{"compound": "the aqueous equilibrium [Bi(H3SiO4)(H2O)7]²⁺ ⇌ [Bi(H3SiO4)(OH)(H2O)5]⁺ + H2O + H⁺", "system": "ligand, in any protonation state: silicate", "method": "ωB97M-V/SMD//B3LYP-D4 with 12 explicit outer waters", "remark": "this method missed its lab check; the method's mean absolute error on like measurements is 1.6 log units", "pKa value at 25 °C": 0.2, "standard Gibbs energy of reaction (ΔrG°) at 25 °C [kJ mol⁻¹]": 1.4}
{"compound": "solution-phase equilibrium [Mg(C2H5O7P2)(H2O)4]⁻ ⇄ [Mg(C2H4O7P2)(H2O)4]²⁻ + H⁺ (solvent: water)", "system": "ligand, in any protonation state: 1-hydroxyethane-1,1-diphosphonate", "method": "ωB97M-V/SMD//B3LYP-D4 with no outer waters and a literature proton hydration energy", "remark": "this method missed its lab check; the method's mean absolute error on like measurements is 4.1 log units", "pKa value at 25 °C": 9.4, "standard Gibbs energy of reaction (ΔrG°) at 25 °C [kJ mol⁻¹]": 53.8}